First-principles data

compound, symmetry, system, functional, remark, result
HfNi15Sn4, P4/mmm, -, r2SCAN, -, volume 12.6 Å³ per atom
MnPt5In, P4/mmm, -, r2SCAN, -, largest atomic moment 4.04 μB; magnetisation 0.43 T; size of the spin polarisation at Fermi level 10 %; lead of parallel spins over the best other order 5 meV per magnetic atom
AsMnO5Zn, Pnma, -, r²SCAN+U, -, bulk modulus 68 GPa
CaBe2P2, P-3m1, -, HSE06, -, net magnetic moment 0.00 μB per atom
MAX-phase CGaNb2, -, -, PBEsol, -, net magnetic moment 0.00 μB per atom
In5Sb3SnTe, P1, S in an interstitial position, "the study of a defect (r²SCAN+rVV10, against HSE06's band edges)", -, "defect's formation energy in mid-gap, under the growth that favours it 1.89 eV; interstitial's formation energy in mid-gap, from its element 0.43 eV"
SrPtSi, P213, -, r2SCAN, -, volume 23.0 Å³ per atom
Y5Si3, P63/mcm, (10-12) surface, r2SCAN, -, surface energy 1.17 J/m²
Ni3ScZn9, C2/m, "(010) face, no spin", r2SCAN, -, surface energy 1.51 J/m²
CuMnTe4, P2/m, -, r²SCAN+rVV10, -, volume 26.1 Å³ per atom
YMn8Fe4, Cm, -, r2SCAN, -, bulk modulus 81 GPa
AsSbSe3, P21/c, -, r2SCAN, -, volume 29.8 Å³ per atom
GeZr3, P42/n, (110) face, "the study of a molecule's splitting in DFT (RPBE, on a path from the gas that only a learned potential relaxed)", on (110), barrier to splitting gaseous H2 in RPBE 0.00 eV
Zn3N2, Ia-3, interstitial B, r2SCAN, may include the filling of a band, binding energy of one added B atom -1.51 eV
GeTa2, I4/mmm, (001) face, r2SCAN, -, surface energy 1.78 J/m²
CHfNb, Pmn21, -, PBEsol, -, bulk modulus 200 GPa